Calculated properties

[r²SCAN+U] BaCo2O4 [C2]: E_form = -1.7 eV atom⁻¹
[DFT-PBE] Cs2 Fe2 K4 O5 [C2/m]: maximum local magnetic moment = 2.89 Bohr magnetons, μ_0M_s = 0.00 T, energetic preference for ferromagnetism over the lowest-lying alternative ordering = -156 meV per magnetic atom
[hybrid DFT (HSE06)] Al1 Ge1 H1 Sr1 [P3m1]: theoretical direct band gap = 1.78 eV
[DFT-PBE] Ba2 S6 Th1 [P42/nmc]: ρ_calc = 4.69 g cm⁻³, formation energy with respect to competing phases = -6 meV per atom, cohesive energy = 4.84 eV atom⁻¹
[DFT-PBE] Pb3BrF5 [P21/m]: volume = 20 A^3/atom
[DFT-PBE] La2NiMnO6 [Fm-3m]: theoretical direct band gap = 0.99 eV
[r²SCAN+rVV10] As1 Sb1 Se3 [R3m]: ρ_calc = 5.75 g cm⁻³, cohesive energy = 2.96 eV atom⁻¹
[Slack's formula on r²SCAN's elastic constants] O4 Os1 Rb2 [P-62m]: κ_lat at 300 K from Slack's equation = 2.4 W m-1 K-1
[DFT (r2SCAN)] B1 Ir1 Zr1 [P-62m]: bulk modulus = 253 GPa
[DFT (r2SCAN)] LiHCO3·H2O [P1]: ρ_calc = 1.88 g cm⁻³, formation energy with respect to competing phases = 16 meV per atom, cohesive energy = 4.48 eV atom⁻¹
[r²SCAN+rVV10] K1 O2 Sc1 [R-3m]: E_form = -3.1 eV atom⁻¹
[r²SCAN+U] O3-NaCrO2: E_form = -2.3 eV atom⁻¹ [experiment: formation enthalpy = -208.9 kcal/mol (298 K)]
[r²SCAN+U] F12 Fe3 Li2 Ni1 [P321]: ρ_calc = 3.93 g cm⁻³, formation energy with respect to competing phases = 10 meV per atom
[r²SCAN+U+rVV10] AgFe2Cl7 [C2/c]: E_form = -0.9 eV atom⁻¹
[r²SCAN+rVV10] I6 Sc1 W1 [Fm-3m]: E_form = -0.4 eV atom⁻¹
[a test of r²SCAN+rVV10's magnetic order (no splitting calculated)] As1 Co2 F1 O4 [I41/amd]: mean AM spin splitting at the HSE06 level = 0.000 eV
[DFT (r2SCAN)] O5 Tc1 Tl3 [R-3]: E_form = -1.1 eV atom⁻¹
[DFT (r2SCAN)] La1 Mn1 N3 Si1 [C2/m]: net magnetic moment μ = 0.0 μB/atom
[r²SCAN+U] Cd1 Ni1 O2 [R-3m]: E_form = -1.2 eV atom⁻¹
[DFT (r2SCAN)] Ni1 P2 [Pnma]: net magnetic moment μ = 0.0 μB/atom
[DFT (r2SCAN)] Fe1 Ni1 O5 V1 [C2/c]: volume = 12 A^3/atom
[r²SCAN+rVV10] C1 Nb1 Ti1 [P3m1]: E_form = -0.6 eV atom⁻¹
[DFT (r2SCAN)] La3TaAs5 [P63/mcm]: ρ_calc = 7.65 g cm⁻³, formation energy with respect to competing phases = 65 meV per atom, cohesive energy = 5.13 eV atom⁻¹, DOS at the Fermi level = 0.17 per eV per atom
[hybrid DFT (HSE06)] Ag1 F6 Hf1 Rb1 [Cmcm]: theoretical energy gap = 5.1 eV
[DFT (r2SCAN)] Ta3N2 [Cmcm]: net magnetic moment μ = 0.0 μB/atom
[DFT (r2SCAN)] Ag1 Ba1 F6 [C2/m]: E_form = -2.3 eV atom⁻¹
[DFT-PBE] Al1 Cr2 Mg1 O6 [R3]: volume = 10 A^3/atom
[r²SCAN+rVV10] Cs3As [R-3]: ρ_calc = 2.11 g cm⁻³, formation energy with respect to competing phases = 146 meV per atom, cohesive energy = 1.67 eV atom⁻¹, DOS at the Fermi level = 0.26 per eV per atom
[r²SCAN+rVV10] Br1 K1 O4 Si2 [C2/m]: ρ_calc = 2.38 g cm⁻³, cohesive energy = 5.65 eV atom⁻¹
[r²SCAN+rVV10] Ag1 As3 Cr1 K4 [P21/m]: volume = 30 A^3/atom
[DFT (r2SCAN)] Al1 Er3 Ni3 Si2 [Amm2]: ρ_calc = 8.29 g cm⁻³, formation energy with respect to competing phases = 106 meV per atom, DOS at the Fermi level = 0.56 per eV per atom
[DFT (r2SCAN)] O3 Se1 Te1 [Pnma]: theoretical energy gap = 0.8 eV